DFT results

FeNi3ZnAl3 (space group P4mm) was studied in PET-OMat-S (machine-learned potential), where its heat of formation equals -0.49 eV atom⁻¹. Experimentally, WSi2 (C11 tetragonal, I4/mmm) has a formation enthalpy of -22 kcal/mol. β-WSi2 was studied in r2SCAN, where its heat of formation equals -0.24 eV atom⁻¹. Mo3WS8 (space group Imm2, no. 44) was studied in PET-MAD-S 1.6 (machine-learned potential) (remark: doubtful: it includes the strain energy of another functional's geometry), where its heat of formation equals -0.98 eV atom⁻¹. Si2Ge2C (space group Cm, no. 8) was studied in PET-OMAD-S (machine-learned potential), where its heat of formation equals 0.28 eV atom⁻¹. Within PBEsol+D3(BJ), ZnCd3S4 (space group Pm, no. 6) (P1 order with 42% unlike pairs) (remark: doubtful: it includes the strain energy of another functional's geometry) is found to have a heat of formation of -0.70 eV atom⁻¹. Cu2CdHfO4 (space group P-3m1, no. 164) was studied in vdW-DF (remark: doubtful: it includes the strain energy of another functional's geometry), where its heat of formation equals -1.58 eV atom⁻¹. MnPS3 (space group C2/m, no. 12) was studied in rVV10 (remark: not the ground state), where its heat of formation equals -0.47 eV atom⁻¹. MnCoPtNi (space group Pmmm, no. 47) was studied in rev-vdW-DF2 (remark: doubtful: it includes the strain energy of another functional's geometry), where its heat of formation equals -0.13 eV atom⁻¹. Within rev-vdW-DF2, SnGeO2 (space group Pmn2_1, no. 31) is found to have a heat of formation of -1.31 eV atom⁻¹. Within PBE, AuInTe2 (space group P3m1, no. 156) is found to have a heat of formation of -0.28 eV atom⁻¹. Within PBEsol, Hg3Zn3STe5 (space group P3m1) is found to have a heat of formation of -0.23 eV atom⁻¹. Within PET-OMat-S+D3(BJ) (machine-learned potential), Al2SeS (space group R3m) is found to have a heat of formation of -0.77 eV atom⁻¹. InAl2As2Sb (space group Cm) was studied in PBEsol, where its heat of formation equals -0.23 eV atom⁻¹. Within PBEsol, InGa2AlO6 (space group Cm, no. 8) (remark: doubtful: it includes the strain energy of another functional's geometry) is found to have a heat of formation of -2.07 eV atom⁻¹. ScAlO3 (space group R3m, no. 160) was studied in PBE+D3(BJ), where its heat of formation equals -2.96 eV atom⁻¹. TaNbMo2P4 (space group P3m1, no. 156) was studied in SevenNet-l3i5 (machine-learned potential), where its heat of formation equals -0.87 eV atom⁻¹.